Computed values

Calculations on the reaction O-H* + Ti(OtBu)4 → O-Ti(OtBu)3* + tBuOH (first ligand exchange) on α-cristobalite SiO2(101) surface with 4.9 single silanol groups/nm² (computational cell spanning 1.63 nm^2) with r²SCAN+rVV10 (remark: charges from the smooth valence density) yield an atoms-in-molecules (Bader) charge on the reacting hydrogen in the activated complex of 0.66 e and an atoms-in-molecules (Bader) charge on the reacting titanium in the activated complex of 2.26 e.
Calculations on the reaction O-H* + Cu(hfac)(vtms) → O-Cu(vtms)* + Hhfac (first ligand exchange; vtms = vinyltrimethylsilane) on hydroxylated (-111) surface of monoclinic HfO2, bearing 2.3 terminal and 2.3 bridging OH groups per square nanometre (1.31 nm² simulation cell) with r²SCAN+rVV10 yield a net charge of the reacting H atom from Bader analysis of the transition state of 0.64 e and a net charge of the reacting Cu atom from Bader analysis of the transition state of 0.82 e.
Calculations on the reaction O-H* + ZnEt2 → O-ZnEt* + C2H6 (first ligand exchange) on 4H-SiC(0001), with one OH on each top Si atom (0.98 nm² cell) with r²SCAN+rVV10 (remark: on the hexagonally stacked one of this polytype's two terraces; charges from the smooth valence density) yield an atoms-in-molecules (Bader) charge on the reacting hydrogen in the activated complex of 0.46 e, an atoms-in-molecules (Bader) charge on the reacting zinc in the activated complex of 1.00 e and an atoms-in-molecules (Bader) charge on the reacting carbon in the activated complex of -0.30 e.
With r²SCAN+rVV10, we obtain for the reaction N-H* + SiH3(NEt2) → N-SiH3* + HNEt2 (first ligand exchange) on β-Si3N4(0001) with respective NH2 and NH surface densities of 6.0 and 6.0 nm⁻² (computational cell spanning 1.50 nm^2) (remark: charges from the smooth valence density) an atoms-in-molecules (Bader) charge on the reacting hydrogen in the activated complex of 0.49 e and an atoms-in-molecules (Bader) charge on the reacting silicon in the activated complex of 2.75 e.